Ga2S2Se (space group I4_1md, #109), neutral gallium-site vacancy (V_{Ga}), 40-atom supercell
functional: r²SCAN+D4
net μ_spin per cell: 1 μB
maximum site-projected spin moment: 0.342 μB

Mg4Zn3O7 (space group I4/mmm, #139), silver-for-zinc substitution (Ag_{Zn}) (site 2 of 2), 6.67% Ag-doped
functional: LDA
remark: doubtful: the moment doesn't fit the electron count, so bands are partly filled on this k-mesh
net μ_spin per cell: 0.778 μB
maximum site-projected spin moment: 0.284 μB

ordered Rb0.5Na0.5HgBr3 (space group R-3, #148), silver-for-mercury substitution (Ag_{Hg}), on 1 of 8 sublattice sites
functional: AM05
net μ_spin per cell: 1 μB
maximum site-projected spin moment: 0.276 μB

BaCrS2 (space group P4/nmm, #129), copper-for-chromium substitution (Cu_{Cr}), on 1 of 8 sublattice sites
functional: PBEsol
net μ_spin per cell: 3.031 μB
maximum site-projected spin moment: 3.032 μB

W2CrSe4Te2 (space group P3m1), As substituting for Se (site 1 of 4), 1 in 16
functional: r²SCAN+rVV10
remark: doubtful: the moment doesn't fit the electron count, so bands are partly filled on this k-mesh
net μ_spin per cell: 10.62 μB
maximum site-projected spin moment: 3.093 μB

gamma-nickel orthosilicate, iron-for-nickel substitution (Fe_{Ni}), on 1 of 8 sublattice sites
functional: r2SCAN
net μ_spin per cell: 18 μB
maximum site-projected spin moment: 3.536 μB

hexagonal perovskite barium nickelate, molybdenum-for-nickel substitution (Mo_{Ni}), 25% Mo-doped
functional: mTASK
net μ_spin per cell: 1.996 μB
maximum site-projected spin moment: 1.595 μB

tetragonal scheelite BiVO4 (space group I41/a), Mn substituting for V, 1 in 4
functional: TASK
net μ_spin per cell: 2 μB
maximum site-projected spin moment: 1.978 μB

alpha-gallium oxide (space group R-3c, #167), nickel-for-gallium substitution (Ni_{Ga}), on 1 of 28 sublattice sites
functional: r2SCAN
net μ_spin per cell: 3 μB
maximum site-projected spin moment: 2.025 μB

bismuth oxyselenide (space group I4/mmm, #139), ruthenium-for-bismuth substitution (Ru_{Bi}), 6.25% Ru-doped
functional: PBEsol+SOC
remark: doubtful: the moment doesn't fit the electron count, so bands are partly filled on this k-mesh
net μ_spin per cell: 3.692 μB
maximum site-projected spin moment: 2.706 μB
largest absolute orbital contribution to an atom's magnetic moment: 0.185 μB

Rb2RhF6 (space group P-3m1, #164), neutral rubidium-site vacancy (V_{Rb}), 27-atom supercell
functional: AM05
net μ_spin per cell: 4 μB
maximum site-projected spin moment: 0.815 μB

Ag2MnF6 (space group C2/m, #12), oxygen-for-fluorine substitution (O_{F}) (site 2 of 2), 16.7% O-doped
functional: PBE0
net μ_spin per cell: 2 μB
maximum site-projected spin moment: 2.834 μB

WO3 (space group Pm-3m), Ga substituting for W, 1 in 8
functional: MS0
remark: doubtful
net μ_spin per cell: 3 μB
maximum site-projected spin moment: 0.266 μB

K2Na3AuO4 (space group C2/m, #12), calcium-for-potassium substitution (Ca_{K}), on 1 of 6 sublattice sites
functional: r²SCAN+D3(BJ)
net μ_spin per cell: 1 μB
maximum site-projected spin moment: 0.205 μB

Ca2Al2O5 (space group Ima2), Re substituting for Al (4-fold site), 1 in 8
functional: r2SCAN
net μ_spin per cell: 2 μB

KAlC2O6 (space group R-3), N substituting for O, 4.17% N
functional: r²SCAN+D4
net μ_spin per cell: 1 μB
maximum site-projected spin moment: 0.459 μB